DFT results

According to PBE, HfSnS₄ (P3m1) ((0001) biaxial strain, ε∥ = +2%, ε⊥ = 0) has a directional harmonic mean hole mass ⟨1/mh*⟩⁻¹ of 0.846 m_0.